Formula & Symmetry & Case & Method & Result & experiment \\
\hline
Pt₂H & No. 187 & - & r²SCAN+rVV10 & density 17.78 g/cm³; decomposition energy ΔE_d (compound minus competing phases) 35 meV atom⁻¹; cohesion energy 4.83 eV atom⁻¹; DOS(E_F) 0.57 per eV per atom & - \\
WZn₃N₄ & No. 215 & start: r²SCAN & G0W0 from r²SCAN & minimum direct gap from r²SCAN-based G₀W₀ 3.60 eV; energy of the minimum direct gap above E_g in r²SCAN-based G₀W₀ 0.45 eV & - \\
CuAc₂RbTeSe₃ & No. 63 & - & r²SCAN & density 6.03 g/cm³; decomposition energy ΔE_d (compound minus competing phases) 33 meV atom⁻¹; cohesion energy 4.44 eV atom⁻¹ & - \\
Ti₃P & No. 82 & - & r²SCAN & magnetization M 0.0 Bohr magnetons per atom & - \\
antifluorite K₂O & No. 225 & - & r²SCAN & density 2.43 g/cm³; decomposition energy ΔE_d (compound minus competing phases) -194 meV atom⁻¹; cohesion energy 2.68 eV atom⁻¹ & density = 2.333 g/cm³, cohesive energy = 185 kcal/mol (298 K) \\
α-BiI & - & - & r²SCAN+D4 & density 6.75 g/cm³; decomposition energy ΔE_d (compound minus competing phases) 11 meV atom⁻¹ & - \\
orthorhombic HgO & - & - & rev-vdW-DF2 & chain–chain binding energy E_bind 186 meV/Å & - \\
Nb₆SrO & No. 129 & - & r²SCAN+rVV10 & plasma frequency maximized over polarization directions 5.43 eV; plasma frequency anisotropy (ω_p,max − ω_p,min) 3.81 eV & - \\